{"formula": "Mg3Pd2Sc3Si", "sg": "#189", "xc": "DFT-LDA", "enthalpy of formation [eV/atom]": -0.5}
{"formula": "Ga5In2As7", "sg": "#160", "xc": "PET-OMAD-S (machine-learned potential)", "enthalpy of formation [eV/atom]": -0.3}
{"formula": "Ba2InRh3O8", "sg": "R3m", "xc": "MS2", "remark": "doubtful: it includes the strain energy of another functional's geometry", "enthalpy of formation [eV/atom]": -1.5}
{"formula": "ZrTi2S5Se", "sg": "#156", "xc": "rVV10", "enthalpy of formation [eV/atom]": -1.5}
{"formula": "CdNaAgSiS4", "sg": "#82", "xc": "AM05", "remark": "doubtful: it includes the strain energy of another functional's geometry", "enthalpy of formation [eV/atom]": -0.6}
{"formula": "PdNiCo4Sc6", "sg": "#139", "xc": "r2SCAN+rVV10", "enthalpy of formation [eV/atom]": -0.5}
{"formula": "Sn2Ge2SeS2Te", "sg": "#6", "xc": "DFT-LDA", "remark": "doubtful: it includes the strain energy of another functional's geometry", "enthalpy of formation [eV/atom]": -0.3}
{"formula": "HP-SnPdLa", "xc": "HSE06 hybrid DFT", "remark": "doubtful: it includes the strain energy of another functional's geometry", "enthalpy of formation [eV/atom]": -1.1}
{"formula": "MgCoB", "sg": "P4/nmm", "xc": "DFT (PBEsol)", "enthalpy of formation [eV/atom]": -0.2}
{"formula": "SnPb3Se2S2", "sg": "#12", "xc": "r2SCAN+rVV10", "enthalpy of formation [eV/atom]": -0.6}
{"formula": "Al2Sn4O11", "sg": "P-1", "xc": "r2SCAN+D3(BJ)", "enthalpy of formation [eV/atom]": -2.2}
{"formula": "IrLa2Ca2", "sg": "#123", "xc": "optB88-vdW", "enthalpy of formation [eV/atom]": -0.4}